## Hf4CuSi4 [C2/m], (001) surface, ending in half a plane of Cu over HfSi
r2SCAN meta-GGA results
surface energy: 2.00 J/m²

## cubic calcium fluoride (CaF2) [No. 225], calcium-vacancy-assisted migration of calcium-site magnesium, fluorite-type, q=-2
r2SCAN meta-GGA results
migration barrier (in all three dimensions): 1.70 eV
top of the highest hop in which the guest moves: 1.33 eV